Simulation summary

formula, space group, functional, result
MoNi2Si2, P4/mbm, MACE-MPA-0 (machine-learned potential), Hill shear modulus 92.75 GPa; modulus of elasticity (Hill average) 249.0 GPa; elastic tensor component C11 437.0 GPa; elastic tensor component C12 188.4 GPa; elastic tensor component C13 196.2 GPa; elastic tensor component C33 345.1 GPa
YPS, "P4/nmm, No. 129", HSE06 hybrid DFT, V/N 19.1 Å^3/atom